| formula | case | functional | remark | result |
|---|---|---|---|---|
| a-SiO2 slab with 4.1 surface OH per nm² | reaction Ru(tmm)(CO)3 → Ru(tmm)(CO)2* + CO (Ru(tmm)(CO)3 = tricarbonyl(trimethylenemethane)ruthenium) at a full inhibitor layer of acetic acid (bound by AcOH + OH* → C2H3O2* + H2O; 3.4 per nm²), surface cell area 1.45 nm² | ωB97M-V//r2SCAN+rVV10 | not checked against measurements; from a constrained structure, not a true saddle; one patch of a glass that a learned potential made; the constraint may raise the top; the slab has a lower form | E_TS relative to the separated reactants 1.06 eV; activation barrier from the adsorbed state 1.72 eV; shift of the transition-state energy by the inhibitor, inhibited less uninhibited surface, each at its best site 0.22 eV |
| Ru (0001), bare | reaction RuO4 → RuO3* + O* at a full inhibitor layer of benzotriazole (bound by benzotriazole → C6H5N3*; 1.9 per nm²), surface cell area 1.57 nm² | r2SCAN+rVV10 | not checked against measurements; from a constrained structure, not a true saddle | E_TS relative to the separated reactants -4.88 eV; shift of the transition-state energy by the inhibitor, inhibited less uninhibited surface, each at its best site 0.38 eV |